Simulation summary

Q: What does HSE06 give for the vacancy–Be complex (V_Ga–Be_Ga) in wurtzite gallium nitride (space group P6₃mc) (charge -1, spin 3/2, about C1 symmetry, nucleus: Ga with 4 N at 1.93 to 1.95 Å, 3.93 Å from the atom with the most spin) (remark: the isotropic part lacks core polarization)?
A: The principal ⁶⁹Ga hyperfine value (smallest in size) is -30.3 MHz, the principal ⁶⁹Ga hyperfine value (middle in size) is -32.7 MHz and the principal ⁶⁹Ga hyperfine value (largest in size) is -33.6 MHz.

Q: What does HSE06 on r²SCAN geometries give for wurtzite CdS (P63mc) with Ga on 2.78% of the Cd sites (5.5×10²⁰ cm⁻³) (periodic array of neutral dopants, at the undoped r2SCAN+rVV10 lattice, no spin-orbit coupling) (remark: not checked against measurements)?
A: The number of free electrons per dopant is 1 and the calculated band gap of the undoped host is 2.218 eV.

Q: What does r²SCAN on HSE06 geometries give for an Ag atom occupying a Si lattice site in β-silicon nitride (charge -1, spin 1, about Cs symmetry, nucleus: Si with 4 N at 1.67 to 1.74 Å, 3.2 Å from the atom with the most spin)?
A: The net spin on the atom (in its Voronoi cell) is 0.002 electrons.

Task: estimate the ωB97M-V/C-PCM//B3LYP-D4 result for the oxidation of the Si-Si bond in the silicon cluster model SiH(OH)₂-SiH₃ by H₂SO₅ in aqueous solution (3 additional explicit water molecules, 1 M preassociated etchant, single-step oxidation) (remark: this method missed its lab check).
Answer: Gibbs energy of the reactant complex relative to the separated reactants (25 °C) 18.8 kJ/mol, Gibbs energy of the transition state relative to the separated reactants (2 Si-O bonds form, Si-Si breaks, O-O breaks and 3 H transfers, 25 °C) 79.6 kJ/mol and Gibbs energy of the product complex relative to the separated reactants (25 °C) -547.8 kJ/mol

Q: What does RPBE//r²SCAN+rVV10 give for Si(100)-(2×1), with one H on each dimer atom, after adsorbing 5.1 HF per nm² (1.18 nm² cell) (remark: a rebuilt layer, which a real surface needn't reach; r2SCAN+rVV10 missed its lab check on level shifts)?
A: The shift of the vacuum level from the unmodified surface (against the potential deep in the slab) is 0.71 eV.

Q: What does RPBE on rescaled rev-vdW-DF2 geometries give for adsorbed O on the (100) surface of ferromagnetic Ni (lowest-energy site at a coverage of 1.8 O/nm²) (remark: the same calculation in rev-vdW-DF2 missed its lab check on pure metals)?
A: The adsorption energy (O taken from gaseous H2O minus H2, negative if exothermic) is 0.03 eV.

Q: What does DD-PBE0 on HSE06 geometries give for Ca on Al's site next to Ti on Al's site in wurtzite AlN (space group P63mc) (charge +1, spin 1/2, about C1 symmetry, nucleus: Ti with 4 N at 1.85 to 1.93 Å, part of the defect, 4.76 Å from the atom with the most spin) (remark: not checked against measurements; the sign means little, as η is near 1)?
A: The quadrupole coupling eQVzz/h of ⁴⁷Ti is -18.8 MHz.

Q: What does DD-RSH-CAM give for a Rh atom occupying a B lattice site in zinc blende boron nitride (remark: less sure for a partly filled d or f shell)?
A: The transition level above valence band (+2/+1) is 1.50 eV, the transition level below conduction band (+2/+1) is 5.04 eV, the transition level above valence band (+1/0) is 2.71 eV, the transition level below conduction band (+1/0) is 3.83 eV, the transition level above valence band (0/-1) is 3.66 eV and the transition level below conduction band (0/-1) is 2.88 eV.

Q: What does r²SCAN give for a Ga atom (bonded to 4 O; 3.55 Å from the defect) at an O vacancy (charge +2; the missing O was bonded to 3 Ga; nearest metals Ga at 2.0 Å, Ga at 2.2 Å, Ga at 2.2 Å, Ga at 3.1 Å and Ga at 3.6 Å) in amorphous GaZnO_x (Ga/Zn = 5/1) (remark: such values missed their lab check; a learned potential made the glass)?
A: The quadrupole coupling C_Q of ⁷¹Ga is 21.2 MHz and the field-gradient asymmetry η is 0.88.

Task: estimate the rev-vdW-DF2 result for the reaction CH3CH2OH* → CH3CH2O* + H* on Rh(111) precovered with 1.9 (MeCp) per nm² (1.57 nm² cell).
Answer: O-H distance in the transition state (breaking bond) 1.52 Å, magnitude of the transition state's imaginary frequency (rigid slab) 482 cm-1, net Bader charge on the adsorbate in the transition state -0.34 e and zero-point correction to the forward barrier -0.22 eV

Task: estimate the TASK on r²SCAN geometries result for rutile GeO₂ (P42/mnm) with Ti/(Ti+Ge) = 6.25% (2.2×10²¹ cm⁻³) (periodic dopants in charge state q = 0, undoped lattice parameters from r2SCAN, w/o SOC) (remark: not checked against measurements).
Answer: number of free carriers per dopant in the host's bands 0.00

Q: What does LAK on r²SCAN+rVV10 geometries give for 2H-MoTe2 (P63/mmc) with N on 1.56% of the Te sites (4.1×10²⁰ cm⁻³) (bulk layered crystal, periodic array of neutral dopants, at the undoped r2SCAN+rVV10 lattice, no spin-orbit coupling) (remark: not checked against measurements; the valence band edge is ill-defined)?
A: The calculated mean energy of the majority-spin impurity band in the gap (above the valence band edge) is 0.07 eV, the calculated bottom of the majority-spin impurity band in the gap (above the valence band edge) is 0.04 eV, the calculated top of the majority-spin impurity band in the gap (above the valence band edge) is 0.11 eV, the filling of the majority-spin impurity band in the gap is 99 %, the share on N of the majority-spin impurity band in the gap is 7 % and the share on N's neighbors of the majority-spin impurity band in the gap is 14 %.

Q: What does r²SCAN give for a periodically ordered alloy containing 1 Sn_Mo per 16 Mo lattice sites in molybdenum (space group Im3̄m) (neutral Mo₁₅Sn supercell, space group Pm-3m, uniaxial tension along [100], transverse stresses relaxed)?
A: The transverse strain (along [010], at 1% tensile strain) is -0.3 %, the transverse strain (along [010], at 2.5% tensile strain) is -0.7 %, the transverse strain (along [010], at 5% tensile strain) is -1.4 %, the transverse strain (along [010], at 7.5% tensile strain) is -2.1 %, the transverse strain (along [010], at 10% tensile strain) is -2.8 % and the transverse strain (along [010], at 12.5% tensile strain) is -3.7 %.

Task: estimate the HSE06 on r²SCAN geometries result for an In atom (bonded to 5 O and 1 H; to 6 O without the defect; 2.04 Å from the defect) at an O vacancy holding one H (charge -1; as H on metal; the missing O was bonded to 3 In and 1 Zn; nearest metals In at 2.2 Å, In at 2.2 Å, Zn at 2.3 Å, In at 2.3 Å and In at 3.1 Å) in amorphous In-Zn oxide (In:Zn = 1:2) (remark: such values missed their lab check, which had only other elements; a learned potential made the glass; it may ionize in a larger cell; metals trap two of the electrons, and in HSE06 such forms are almost never as stable as charge +1).
Answer: quadrupole coupling C_Q of ¹¹⁵In -298 MHz

Q: What does ωB97X-D3(BJ) give for the gas-phase ligand exchange Rh(Me-amd)(CO)2 + Zn(C2H5)2 → Rh(C2H5)(CO)2 + Zn(Me-amd)(C2H5) (Me-amd: N,N'-dimethylacetamidinate)?
A: The Rh-N distance (reacting bond in the first reactant) is 2.07 Å, the Rh-N Mayer bond order (reacting bond in the first reactant) is 0.93, the Hirshfeld charge on the Rh in the first reactant is 0.22 e, the Zn-C distance (reacting bond in the second reactant) is 1.96 Å, the Zn-C Mayer bond order (reacting bond in the second reactant) is 0.97 and the Hirshfeld charge on the Zn in the second reactant is 0.48 e.

Task: estimate the r²SCAN result for a Ga vacancy with added 2 H near the interface of pseudomorphic Al0.25Ga0.75N on GaN(0001) (4.2 Å into the Al0.25Ga0.75N from interface 1, the Ga face, (0001), of GaN against Al0.25Ga0.75N) (remark: one site in one model; the same calculation in HSE06 missed its lab check).
Answer: transition level above valence band of GaN (0/-1) 0.71 eV

Task: estimate the HSE06 ΔSCF on r²SCAN+rVV10 geometries result for a surface Hf atom (bonded to 6 O, and to Br of the adsorbate; 1.9 Å below the adsorbate-free surface's top heavy atom) beside intact adsorbed Br2 on hydroxylated monoclinic HfO₂(1̄11) surface (2.3 terminal OH/nm², 2.3 bridging OH/nm²) (θ = 0.76 nm⁻²) (remark: its lab check passed, but had no case like this; its calibration, in a metal, may not carry over; less sure for a transition metal in a compound).
Answer: core-level Hf 4f7/2 binding energy (from the vacuum level of the adsorbate-free surface, calibrated to one measured line) 21.49 eV

Q: What does HSE06 ΔSCF on r²SCAN geometries give for an O atom (neighbours Ga at 1.88 Å (which has 3 O), In at 2.05 Å (5 O), In at 2.18 Å (6 O); 2.96 Å from the defect) at an O vacancy (charge 0; the missing O was bonded to 1 In, 1 Ga and 1 Zn; nearest metals Ga at 1.4 Å, Zn at 1.6 Å, In at 2.1 Å, Zn at 3.3 Å and Zn at 3.4 Å) in amorphous In-Ga-Zn oxide (In:Ga:Zn = 5:1:3) (remark: not checked against measurements; a learned potential made the glass)?
A: The core-level O 1s binding-energy shift (relative to its element's mean in the defect-free film) is -0.30 eV.

Task: estimate the PBEsol ΔSCF on r²SCAN+rVV10 geometries result for a surface Ti atom (bonded to 5 N, and to Cl of the adsorbate; level with the adsorbate-free surface's top heavy atom; one of 5 alike) beside reacted WCl6 (split into Cl4W (on N and Ti) and 2 × Cl (on Ti)) on pristine TiN (100) facet (θ = 0.86 nm⁻²) (remark: its lab check passed, but had no case like this; its calibration, in a metal, may not carry over; other products may be lower).
Answer: core-level Ti 2p3/2 binding energy (from the Fermi level, calibrated to one measured line) 454.98 eV

Task: estimate the LDA result for the PtSSe/SnS₂ heterobilayer (PtSSe on top, ordered S-Pt-Se from the bottom) under interlayer sliding from AbC AbC to AbC BcA stacking (site letters run upward, cations lowercase and anions uppercase, layers constrained to equal in-plane lattice constants) (remark: not checked against measurements).
Answer: peak interlayer shear stress (out of AbC AbC stacking) 918 MPa

Task: estimate the ωB97X-D3(BJ) result for the bimolecular oxidative-addition reaction between RhCl(PF₃)(g) and SiHCl₃(g) producing RhH(SiCl₃)Cl(PF₃)(g).
Answer: reaction entropy at 298 K and 1 bar -178.2 J/(mol K) and zero-point contribution to the reaction enthalpy 3.4 kJ/mol

Task: estimate the PBEsol result for a 4-atom Ni cluster on bare rutile TiO2(110) (unreacted with the surface) (remark: the same calculation in r2SCAN+rVV10 missed its lab check; depends on the slab's thickness).
Answer: energy of the heaped or upright form less the flat-lying form -0.25 eV

Task: estimate the LAK with a full core hole on r²SCAN geometries result for the mean spectrum of 8 random O atoms in a-InGaZnO₄ (cooling rate 3 K/ps) (quenched sample no. 7, free of defects, convolved with a 1 eV broadening function, energies calibrated on the observed peak of ZnO) (remark: not checked against measurements; a learned potential made the glass).
Answer: peak cross-section of the O K-edge absorption (the only peak) 0.99 Mb

Task: estimate the HSE06 on r²SCAN+rVV10 geometries result for antipolar orthorhombic (Pbca) ZrO₂ doped with 6.25 cat.% La, charge-compensated by oxygen vacancies on 1.56% of the O sites (polar-phase (111) in-plane lattice, ε_∥ = -1%, this phase in its lowest-energy epitaxial orientation, single quasirandom Zr₃₀La₂O₆₃ supercell) (remark: not checked against measurements).
Answer: calculated band gap (counting any defect levels) 4.95 eV